Computed values

| Formula | Space group | Method | DFT+Gutzwiller mass renormalization | Electronic specific heat coefficient per formula unit (Gutzwiller approximation) [mJ/(mol K²)] | r.m.s. on-site magnetic moment per Cartesian component at the largest-moment site (Gutzwiller method) [μ_B] |
|---|---|---|---|---|---|
| Hf4CoN2 | Cmcm | r2SCAN+Gutzwiller | 1.04 | 7.4 | 1.29 |